a-Si3N4 surface bearing 4.3 NH2 groups and 4.3 NH groups per nm², reaction [C2F3O2]* + MoCl5 → Cl* + [C2F3O2]MoCl4 at a full inhibitor layer of CF3COOH (bound by CF3COOH + NH2* → C2O2F3* + NH3; 3.4 per nm²), less one molecule per cell,, A = 1.16 nm², P = 10 Pa by transition-state theory on HSE06-D3(BJ)//r2SCAN+rVV10 (remark: not checked against measurements; its edge-sharing tetrahedra may be unusually reactive; one patch of a glass that a learned potential made; the slab has a lower form; with estimated vibrations) => common logarithm of the forward reaction rate coefficient (per second, from the adsorbed state) at 400 °C -7.0
bare Ru(0001), reaction Ru(PhEt)(Et-chd) → Ru(PhEt)* + Et-chd* (Ru(PhEt)(Et-chd) = (1-ethyl-1,4-cyclohexadiene)(ethylbenzene)ruthenium) at a full inhibitor layer of aniline (bound by aniline → C6H6N* + ½ H2; 1.9 per nm²), 1.57 nm² cell, gas at 10 Pa by transition-state theory on optB88-vdW//r2SCAN+rVV10 (remark: not checked against measurements; an unconfirmed saddle; the inhibitors move aside, over an unknown barrier; with estimated vibrations) => common logarithm of the forward reaction rate coefficient (per second, from the adsorbed state) at 250 °C -5.6
amorphous Al2O3 with 7.2 OH per nm², reaction Mo(CO)6 → Mo(CO)5* + CO at a full inhibitor layer of 1-octanethiol (bound by OctSH + OH* → C8H17S* + H2O; 4.5 per nm²), 1.11 nm² cell, gas at 10 Pa by transition-state theory on optB88-vdW//r2SCAN+rVV10 (remark: not checked against measurements; from a constrained structure, not a true saddle; one patch of a glass that a learned potential made; the slab has a lower form; with estimated vibrations) => common logarithm of the forward reaction rate coefficient (per second, from the adsorbed state) at 250 °C -33.1
amorphous SiO2 surface with an OH density of 4.1 nm⁻², reaction [C2F3O2]* + HfCl4 → Cl* + [C2F3O2]HfCl3 at a full inhibitor layer of CF3COOH (bound by CF3COOH + OH* → C2O2F3* + H2O; 3.4 per nm²), A = 1.45 nm², P = 10 Pa by transition-state theory on ωB97M-V//r2SCAN+rVV10 (remark: not checked against measurements; an unconfirmed saddle; one patch of a glass that a learned potential made; the slab has a lower form; with estimated vibrations) => common logarithm of the forward reaction rate coefficient (per second, from the adsorbed state) at 250 °C 0.1
pristine W(110), reaction [C5H14NSi]* + Ta(NMe2)5 → NMe2* + [C5H14NSi]Ta(NMe2)4* (Ta(NMe2)5 = pentakis(dimethylamido)tantalum) at a full inhibitor layer of (dimethylamino)trimethylsilane (bound by SiMe3(NMe2) → SiC5H14N* + ½ H2; 2.0 per nm²), A = 1.48 nm², P = 10 Pa by transition-state theory on optB88-vdW//r2SCAN+rVV10 (remark: not checked against measurements; from a constrained structure, not a true saddle; with estimated vibrations) => common logarithm of the forward reaction rate coefficient (per second, from the adsorbed state) at 250 °C -33.0
amorphous HfO2 with 6.7 OH per nm², reaction O-H* + Ru(PhEt)(Et-chd) → O-Ru(Et-chd)(PhEt·H)* (Ru(PhEt)(Et-chd) = (1-ethyl-1,4-cyclohexadiene)(ethylbenzene)ruthenium), 1.19 nm² cell, gas at 10 Pa by transition-state theory on rev-vdW-DF2//r2SCAN+rVV10 (remark: this method missed its lab check on sticking probabilities; a lower path may exist; crowded by its periodic images; one patch of a glass that a learned potential made; with estimated vibrations) => common logarithm of the forward reaction rate coefficient (per second, from the adsorbed state) at 250 °C -6.4
bare Mo(110), reaction [C4H9S]* + Mo(C6H6)2 → [C4H9S]Mo(C6H6)* + C6H6 at a full inhibitor layer of butanethiol (bound by BuSH → C4H9S* + ½ H2; 5.9 per nm²), less one molecule per cell,, 1.54 nm² cell, gas at 10 Pa by transition-state theory on optB88-vdW//r2SCAN+rVV10 (remark: not checked against measurements; from a constrained structure, not a true saddle; its electronic state is in doubt; with estimated vibrations) => common logarithm of the forward reaction rate coefficient (per second, from the adsorbed state) at 250 °C -37.4